DFT results

Q: What does r2SCAN give for Ag2BeSnTe4(110) surface [I-42m]?
A: The surface energy is 0.31 J/m2.

Task: estimate the r2SCAN+rVV10 result for Nb5Te2(001) surface [I4/mmm].
Answer: surface energy 0.25 J/m2

Q: What does r2SCAN give for stillwellite-type LaGeBO5(10-10) surface [P31]?
A: The surface energy is 0.98 J/m2.

Task: estimate the r2SCAN+rVV10 result for ordered BeGe0.5Si0.5P2(110) surface [I-4].
Answer: surface energy 1.32 J/m2

Q: What does r2SCAN+rVV10 give for Ca2LaGeN(110) surface [P4/mmm] (a different cut)?
A: The surface energy is 1.57 J/m2.

Q: What does r2SCAN give for ordered Sn0.25Ge0.75(102) surface [P-4m2]?
A: The surface energy is 0.94 J/m2.

Q: What does r2SCAN give for barium tetragermanate-type BaSi4O9(20-21) surface [P321]?
A: The surface energy is 1.33 J/m2.

Task: estimate the r2SCAN result for Ba4H6O(101) surface [P42/nmc].
Answer: surface energy 0.39 J/m2